First-principles data

When Co on Si's site in diamond cubic Si (space group Fd-3m) is calculated with HSE06, the shortest Co–Si bond length, q = +1 is 2.37 Å, the magnitude of the Co displacement from its lattice site for defect charge +1 is 0.05 Å, the shortest Co–Si bond length, q = 0 is 2.34 Å, the magnitude of the Co displacement from its lattice site for defect charge 0 is 0.00 Å, the shortest Co–Si bond length, q = -1 is 2.31 Å and the magnitude of the Co displacement from its lattice site for defect charge -1 is 0.01 Å.